Computed values

a-Al2O3 (7.2 OH/nm²), Si atom (bonded to 4 Cl, and to O of the surface) of intact adsorbed SiCl4, adsorbed at a surface density of 0.90 × 10¹⁴ per cm² by r²SCAN ΔSCF on r²SCAN+rVV10 geometries (remark: not checked against measurements; one small patch, and a learned potential made the glass; the surface is metastable, as it has a lower form; a bond of the surface opens) → Si 2p3/2 CLS relative to Si coordinated to 4 Cl in an isolated SiCl4 molecule -1.54 eV, Si 2p3/2 CLS in the initial-state approximation, relative to Si bonded to 4 Cl in an isolated SiCl4 molecule -0.58 eV, Si 2p3/2 core-level shift minus its initial-state part, relative to Si bonded to 4 Cl in gas-phase SiCl4 -0.96 eV
Ru(0001) surface with a 1/4 ML p(2×2) oxygen adlayer in hcp hollow sites, Si atom (in Br2Si; bonded to 2 Br, and to O and Ru of the surface) of reacted SiBr4 (split into Br2Si (on O and Ru) and 2 × Br (on Ru)), adsorbed at a surface density of 0.99 × 10¹⁴ per cm² by r²SCAN ΔSCF on r²SCAN+rVV10 geometries (remark: not checked against measurements; other products may be lower) → E_B(Si 2p3/2) + Φ(adsorbate-free surface) − E_B(Si 2p3/2 of Si bonded to 4 Br in gas-phase SiBr4) -4.02 eV, initial-state (IS) shift of the Si 2p3/2 core-electron binding energy from that of Si attached to 4 Br in gaseous SiBr4, corrected by adding the adsorbate-free surface's work function -1.69 eV, core-hole relaxation component of the silicon 2p3/2 binding energy shift relative to Si bonded to 4 Br in an isolated SiBr4 molecule, vacuum-aligned by adding the work function of the adsorbate-free slab -2.33 eV
α-cristobalite SiO2(101) with 4.9 single silanols per nm², Si atom (in C5H13O2Si; bonded to 2 O and C, and to O of the surface) of the adsorbed product of the step O-H* + Si(nPr)(OMe)3 → O-Si(nPr)(OMe)2* + MeOH, coverage 0.61 per nm² by r²SCAN ΔSCF on r²SCAN+rVV10 geometries (remark: not checked against measurements; the product may have lower forms) → core-level Si 2p3/2 binding-energy shift (relative to Si bonded to 3 O and C in gaseous Si(nPr)(OMe)3) 0.82 eV, initial-state part of the Si 2p3/2 shift (relative to Si bonded to 3 O and C in gaseous Si(nPr)(OMe)3) 1.44 eV, final-state (screening) part of the Si 2p3/2 shift (relative to Si bonded to 3 O and C in gaseous Si(nPr)(OMe)3) -0.62 eV
Si3N4(0001) (β phase, NH2: 6.0 nm⁻², NH: 6.0 nm⁻²), Si atom (in H2ISi; bonded to 2 H and I, and to N of the surface) of the adsorbed product of the step N-H* + SiH2I2 → N-SiH2I* + HI, adsorbed at a surface density of 0.67 × 10¹⁴ per cm² by PBEsol ΔSCF on r²SCAN+rVV10 geometries (remark: not checked against measurements; the product may have lower forms) → Si 2p3/2 core-level shift relative to Si bonded to 2 H and 2 I in gas-phase SiH2I2 -2.41 eV
bare C54-TiSi2(001), Si atom (in H7NSi3; bonded to 3 H and N, and to Ti of the surface) of reacted trisilylamine (split into H8NSi3 (on Si and Ti) and H (on Si and Ti)), coverage 0.64 per nm² by PBEsol ΔSCF on r²SCAN+rVV10 geometries (remark: not checked against measurements; the thin slab distorts; the surface is metastable, as it has a lower form; other products may be lower) → Si 2p3/2 core-level shift (CLS) referenced to Si coordinated by 3 H and N in gas-phase SiH3(NSi2H6), aligned to the vacuum level by adding the adsorbate-free surface's work function -2.05 eV
clean NiSi(010) surface (indexed in Pnma with b as the shortest axis), Si atom (in Cl3Si; bonded to 3 Cl, and to Si of the surface) of reacted SiCl4 (split into Cl3Si (on Ni and Si) and Cl (on Si)), adsorbed at a surface density of 0.89 × 10¹⁴ per cm² by PBEsol ΔSCF on r²SCAN+rVV10 geometries (remark: not checked against measurements; the thin slab distorts; the surface is metastable, as it has a lower form; other products may be lower) → E_B(Si 2p3/2) + Φ(adsorbate-free surface) − E_B(Si 2p3/2 of Si bonded to 4 Cl in gas-phase SiCl4) -3.40 eV
hydroxylated monoclinic HfO2(-111), with 2.3 terminal OH and 2.3 bridging OH per nm², Si atom (in C3H9Si; bonded to 3 C, and to O of the surface) of the adsorbed product of the step O-H* + SiMe3(NMe2) → O-SiMe3* + HNMe2, coverage 0.76 per nm² by HSE06 ΔSCF on r²SCAN+rVV10 geometries (remark: not checked against measurements; the product may have lower forms) → Si 2p3/2 XPS chemical shift vs. Si bonded to N and 3 C in gas-phase DMATMS 0.12 eV
0.25 ML O(fcc)/Ir(111)-(2×2), Si atom (bonded to N and 3 C; one of 2 alike) of intact adsorbed SiMe3(NHSiMe3), adsorbed at a surface density of 0.98 × 10¹⁴ per cm² by r²SCAN ΔSCF on r²SCAN+rVV10 geometries (remark: not checked against measurements) → core-level Si 2p3/2 binding-energy shift (relative to Si bonded to N and 3 C in gaseous SiMe3(NHSiMe3), after adding the adsorbate-free surface's work function) -0.40 eV, initial-state part of the Si 2p3/2 shift (relative to Si bonded to N and 3 C in gaseous SiMe3(NHSiMe3), after adding the adsorbate-free surface's work function) 0.97 eV, final-state (screening) part of the Si 2p3/2 shift (relative to Si bonded to N and 3 C in gaseous SiMe3(NHSiMe3), after adding the adsorbate-free surface's work function) -1.37 eV
bare (110)-oriented molybdenum surface, Si atom (bonded to 3 Cl and Si; one of 2 alike) of intact adsorbed Si2Cl6, adsorbed at a surface density of 0.89 × 10¹⁴ per cm² by PBEsol ΔSCF on r²SCAN+rVV10 geometries (remark: not checked against measurements; at best metastable, as a reacted form is lower) → Si 2p3/2 core-level shift relative to Si bonded to 3 Cl and one Si in gas-phase Si2Cl6 after adding the work function of the adsorbate-free surface -1.95 eV
zinc-blende ZnS(110), with one H2S for each top Zn, a third of them split into SH and H, Si atom (in C3H9Si; bonded to 3 C, and to S of the surface) of the adsorbed product of the step S-H* + SiMe3(NMe2) → S-SiMe3* + HNMe2, adsorbed at a surface density of 0.82 × 10¹⁴ per cm² by r²SCAN ΔSCF on r²SCAN+rVV10 geometries (remark: not checked against measurements; the surface is metastable, as it has a lower form; the product may have lower forms) → Si 2p3/2 XPS chemical shift vs. Si bonded to N and 3 C in gas-phase DMATMS 0.03 eV, initial-state part of the Si 2p3/2 shift (relative to Si bonded to N and 3 C in gaseous SiMe3(NMe2)) 1.34 eV, final-state (screening) part of the Si 2p3/2 shift (relative to Si bonded to N and 3 C in gaseous SiMe3(NMe2)) -1.31 eV
bare RuAl(110), Si atom (bonded to 4 C) of intact adsorbed SiMe4, coverage 1.00 per nm² by RPBE ΔSCF on r²SCAN+rVV10 geometries (remark: not checked against measurements; the hole is probably overscreened in this small cell) → core-level Si 2p3/2 binding-energy shift (relative to Si bonded to 4 C in gaseous SiMe4, after adding the adsorbate-free surface's work function) -0.73 eV
adsorbate-free CoSi2(111) cut to expose an intact Si-Co-Si sandwich layer, Si atom (in C8H21N2Si; bonded to H and 2 N, and to Co of the surface) of reacted SiH2(NHtBu)2 (split into C8H21N2Si (on Co and Si) and H (on Co and Si)), adsorbed at a surface density of 0.91 × 10¹⁴ per cm² by r²SCAN ΔSCF on r²SCAN+rVV10 geometries (remark: not checked against measurements; other products may be lower) → core-level Si 2p3/2 binding-energy shift (relative to Si bonded to 2 H and 2 N in gaseous SiH2(NHtBu)2, after adding the adsorbate-free surface's work function) -0.68 eV, initial-state part of the Si 2p3/2 shift (relative to Si bonded to 2 H and 2 N in gaseous SiH2(NHtBu)2, after adding the adsorbate-free surface's work function) 1.94 eV, final-state (screening) part of the Si 2p3/2 shift (relative to Si bonded to 2 H and 2 N in gaseous SiH2(NHtBu)2, after adding the adsorbate-free surface's work function) -2.62 eV
(001)-oriented anatase TiO2 after surface hydroxylation (4.7 × 10¹⁴ terminal OH groups/cm²), Si atom (in C5H16NSi, which has no bond to the surface; bonded to 3 C and N) of reacted SiMe3(NMe2) (turned into C5H16NSi (with H from the slab, with no bond to the surface)), adsorbed at a surface density of 0.78 × 10¹⁴ per cm² by PBEsol ΔSCF on r²SCAN+rVV10 geometries (remark: not checked against measurements; the real surface's full reconstruction is left out; other products may be lower) → Si 2p3/2 XPS chemical shift vs. Si bonded to N and 3 C in gas-phase DMATMS 1.42 eV
hydroxylated (-111) surface of monoclinic ZrO2 with 4.5 bridging OH groups per nm², Si atom (in SiH2; bonded to 2 H, and to 2 O of the surface) of reacted SiH2Cl2 (split into SiH2 (on O) and 2 × Cl (on Zr)), adsorbed at a surface density of 0.75 × 10¹⁴ per cm² by r²SCAN ΔSCF on r²SCAN+rVV10 geometries (remark: not checked against measurements; other products may be lower) → Si 2p3/2 core-level shift relative to Si bonded to 2 H and 2 Cl in gas-phase SiH2Cl2 -2.51 eV, ΔE_initial(Si 2p3/2) relative to Si bonded to 2 H and 2 Cl in SiH2Cl2(g) -1.26 eV, final-state term of ΔE_B(Si 2p3/2) relative to Si coordinated to 2 H and 2 Cl in gaseous SiH2Cl2 -1.25 eV
a-InGaZnO4 (6.9 OH/nm²), Si atom (in C3H9Si; bonded to 3 C, and to O of the surface) of reacted SiMe3Cl (split into C3H9Si (on O) and Cl (on In)), adsorbed at a surface density of 0.86 × 10¹⁴ per cm² by r²SCAN ΔSCF on r²SCAN+rVV10 geometries (remark: not checked against measurements; one small patch, and a learned potential made the glass; the surface is metastable, as it has a lower form; other products may be lower) → Si 2p3/2 XPS chemical shift vs. Si bonded to 3 C and one Cl in gas-phase TMCS -0.78 eV, initial-state part of the Si 2p3/2 shift (relative to Si bonded to 3 C and Cl in gaseous SiMe3Cl) -0.01 eV, final-state (screening) part of the Si 2p3/2 shift (relative to Si bonded to 3 C and Cl in gaseous SiMe3Cl) -0.77 eV
bare Si(100), with buckled dimers (p(2×2)), Si atom (bonded to F and 3 C) of intact adsorbed SiMe3F, coverage 0.85 per nm² by PBEsol ΔSCF on r²SCAN+rVV10 geometries (remark: not checked against measurements; at best metastable, as a reacted form is lower; less sure, as electrons probably drifted into a level that the hole pulls down) → core-level Si 2p3/2 binding-energy shift (relative to Si bonded to F and 3 C in gaseous SiMe3F) 0.15 eV